Simulation summary

compound  space group  system  functional  remark  result  observed
Sr2PdZnSi6  Cm, No. 8  under 10 GPa  revPBE  -  atomic volume 17.6 Å3/atom  -
ordered In0.5Al0.5Sb  P3m1, No. 156  -  GW (G0W0@LDA)  -  calculated minimum direct band gap 0.799 eV  -
ordered Al0.5Ga0.5F3  R-3, No. 148  +0.75% (0001) biaxial strain  PBE+D3  -  atomic volume 11.2 Å3/atom  -
Ti2N2O  Cmc2_1, No. 36  +3.6% shear, axes [100] and [001]  DFT-LDA  -  energy difference ΔE with respect to the unstrained lattice 1.380 meV atom⁻¹; shear stress τ 0.774 GPa  -
wurtzite AlAs  P63mc  on the lattice of GaAs  DFT (PBE)  -  calculated minimum direct band gap 1.677 eV  unstrained AlAs (zincblende, F-43m): smallest direct gap = 3.14 eV (300 K, transmission)
B4 magnesium selenide  -  -  DFT (PBEsol)  -  atomic volume 26.1 Å3/atom  -
Li2Br3  R-3c, No. 167  under 6 GPa  DFT (PBEsol)  -  atomic volume 19.0 Å3/atom  -
C14 TiZn2  P63/mmc  +3% biaxial strain in the (0001) plane, other dimensions held  BLYP  -  energy difference ΔE with respect to the unstrained lattice 20.35 meV atom⁻¹; mean in-plane stress σ_∥ (positive = tensile) 6.961 GPa  -
CdO  -  sheet, on the lattice of SnO  MACE-MPA-0 (machine-learned potential)  without LO-TO splitting  top zone-centre optical mode 451 cm^-1  -
Hf3Ta2Se8Te2  P3m1  -  r2SCAN+rVV10  doubtful: it includes the strain energy of another functional's geometry  heat of formation -1.12 eV per atom  -
Dy3FeAlS7  P63  -  DFT (PBE)  -  atomic volume 20.0 Å3/atom  -
ordered Si0.5Ge0.5  Pmm2, No. 25  +2.4% (001) biaxial strain  mBJ  -  calculated minimum direct band gap 0.978 eV  -
Pb2Si4C3Ge3  P3m1, No. 156  -  rev-vdW-DF2  -  heat of formation 0.45 eV per atom  -
FePtNi6  Pmm2, No. 25  -1.5% (001) biaxial strain  LDA (VWN)  -  density of states N(E) averaged over approximately E_F ± 0.2 eV 1.290 states/eV per atom; spin polarization near the Fermi level -69.96 %; highest spin moment of any atom 2.872 Bohr magnetons  -
Y6PbSn  P4/mmm, No. 123  -  DFT (PBE)  -  atomic volume 28.7 Å3/atom  -
ordered In0.5Ga0.5Sb  P3m1, No. 156  -  PET-MAD-S 1.6 (machine-learned potential)  -  Voigt–Reuss–Hill shear modulus 24.47 GPa; VRH-averaged elastic modulus E 62.00 GPa; elastic stiffness coefficient c11 78.74 GPa; elastic stiffness coefficient c12 30.03 GPa; elastic stiffness coefficient c13 21.66 GPa; elastic stiffness coefficient c33 95.35 GPa  -
TaW4Mo3  Cmmm, No. 65  uniaxial [010] strain of +2%  DFT-LDA  -  density of states N(E) averaged over approximately E_F ± 0.2 eV 0.480 states/eV per atom  -
CsCl-type rubidium bromide  Pm-3m, No. 221  -  PW91  -  harmonic average of the effective mass of holes over crystal directions 1.133 m_e  -
ScGaGeSiO7  P1, No. 1  -3% (001) biaxial strain  r2SCAN meta-GGA  without LO-TO splitting  top zone-centre optical mode 1065 cm^-1  -
VAsCl  Amm2, No. 38  -4.5% biaxial strain parallel to (100), zero out-of-plane strain  PBE+D3(BJ)  doubtful: the cell may not be fully relaxed  density of states N(E) averaged over approximately E_F ± 0.4 eV 0.651 states/eV per atom; highest spin moment of any atom 0.850 Bohr magnetons; energy difference ΔE with respect to the unstrained lattice 44.56 meV atom⁻¹; mean in-plane stress σ_∥ (positive = tensile) -9.487 GPa  -
Ta2VN3  P-6  -  LAK  -  density of states N(E) averaged over approximately E_F ± 0.2 eV 0.156 states/eV per atom  -
CoAg2Cu5  P3m1, No. 156  uniaxial [1-100] strain of -2.25%  DFT (PBE)  -  atomic volume 13.4 Å3/atom  -
V2MnCoAs2  R3m  -4.5% biaxial strain in the (11-20) plane  DFT (PBE)  -  atomic volume 13.3 Å3/atom  -
WMoCuAl5  P4/mmm, No. 123  +0.75% shear, axes [110] and [001]  EAM (force field)  -  energy difference ΔE with respect to the unstrained lattice 0.123 meV atom⁻¹; shear stress τ 0.336 GPa  -